We ran DFT-PBEsol on interfacial diffusion of In along the N-terminated Cu(111)–TiN(111) coincidence boundary (coincidence-site match of 4:3 surface cells, θ = 30°, TiN strain -2.4%, -2.4%) (remark: the same calculation in r2SCAN missed its lab check; an idealized interface) and found that its energy penalty for substitutional occupancy by In relative to its most stable state there is 0.00 eV and its energy of the In–vacancy complex on Cu sites above the most stable In configuration there is 0.12 eV.
When In migration along the hcp Ru (112̄2)[11̄00] symmetric tilt GB is calculated with DFT (r2SCAN) (remark: this method missed its lab check), the energy penalty for substitutional occupancy by In relative to its most stable state there is 0.00 eV and the energy of the In–vacancy complex on Ru sites above the most stable In configuration there is 1.78 eV.